r2SCAN gives LiTi2Ta6Nb10C15S6 in P31m an elongation of the equilibrium crystal habit of 1, a flatness of the crystal's equilibrium form of 6.71, an area fraction of the dominant facet family in the Wulff shape of 78 %, a surface energy weighted by Wulff facet area fractions of 0.62 J/m^2, a formation energy at a particle size of 5 nm of -0.753 eV/atom and a sphericity of the Wulff shape of 0.53. r2SCAN gives Rb5NaAl3O3(BO3)3 in P1 a magnetic moment per atom of 0.0 Bohr magnetons per atom. the study of doping limits (r²SCAN+rVV10, against HSE06's band edges) gives ordered GaSb0.2As0.8 in P2_1 a p-type Fermi level limit above E_v of -0.97 eV and an n-type Fermi-level limit below E_C of -0.09 eV. HSE06 gives tin(II) sulfate (SnSO4) in Pnma a calculated bandgap of 5.5 eV. r2SCAN gives Sr6Zr3O10S2 in P2_1/c a calculated bandgap of 3.3 eV. the study of a defect (r²SCAN+rVV10, against HSE06's band edges) predicts that Cr_{Sc} in scandium oxyiodide (ScOI) in P6cc has a ΔE_f of the defect at midgap under optimal growth conditions for its formation of 1.54 eV. HSE06 predicts that Al3TaO7 in P-1 has a calculated minimum direct band gap of 5.15 eV and a calculated E_gap with SO coupling of 5.09 eV. HSE06+D3 gives C12As4N12BrF31 in P1 a calculated bandgap of 4.8 eV.